Computed values

Calculations on the (110) face of ZnInGaSe4 (I-4, tetragonal) (terminated by a half-occupied layer of InSe2 over Se, from the bulk band edges) with HSE yield an E_vac − E_VBM of 6.33 eV.
With HSE, we obtain for the (100) face of AlVMoO7 (Pnma, orthorhombic) (terminated by O over MoO2, from the bulk band edges) an E_vac − E_VBM of 9.76 eV.
Calculations on the (11-1) surface of Zn2Si2As3P (C2) (ending in ZnSiAsP over SiAs, from the bulk band edges) with r²SCAN yield an E_vac − E_VBM of 5.31 eV.
Calculations on the (001) face of BiTeSe (C2/m, monoclinic) (terminated by BiTe over Se, from the bulk band edges) with r2SCAN+rVV10 yield an E_vac − E_VBM of 4.70 eV.
With r²SCAN, we obtain for the (111) surface of FeSc2S4 (Fd-3m) (ending in half a plane of Sc over Fe, from the bulk band edges) an E_vac − E_VBM of 4.21 eV.
Calculations on the (112) face of Tl3B3S10 (P-1, triclinic) (terminated by 2 S over 2 S and S, from the bulk band edges) with HSE yield an E_vac − E_VBM of 5.97 eV.
Calculations on the (010) face of Cd4OS3 (Pmn2_1, orthorhombic) (terminated by Cd2S2 over CdO, from the bulk band edges) with HSE yield an E_vac − E_VBM of 6.83 eV.
With r²SCAN, we obtain for the (001) face of Ca2ZnN2 (I4/mmm, tetragonal) (terminated by Ca over N, from the bulk band edges) an E_vac − E_VBM of 1.99 eV.